1. orthorhombic CSe2 [Pbcn, no. 60], under 2 GPa: r²SCAN+D3(BJ) enthalpy relative to the P42/mnm structure -16.90 meV/atom